{"compound": "arsenic on the gallium site near the Al2O3/In0.5Ga0.5As(110) interface", "system": "interface 2, lower (110) surface of In0.5Ga0.5As adjoining Al2O3: site 0.9 Å within In0.5Ga0.5As, bonded to 3 As + 1 O", "method": "r2SCAN", "remark": "one site in one model; one charge is only metastable; includes a wider rearrangement of the stack; not converged with the cell's size; the same calculation in HSE06 missed its lab check", "transition level above valence band of In0.5Ga0.5As (0/-1) [eV]": 0.38}
{"compound": "near-interface V_In in a pseudomorphic In0.5Ga0.5As/InP(001) heterostructure", "system": "z = 0.8 Å into InP, with z = 0 at interface 1, site surrounded by 2 As and 2 P nearest neighbours", "method": "TASK", "remark": "one site in one model; a metastable level in HSE06; the defect moves or rebonds away from this site; not converged with the cell's size; the same calculation in HSE06 missed its lab check", "transition level above valence band of In0.5Ga0.5As (+1/0) [eV]": 0.62}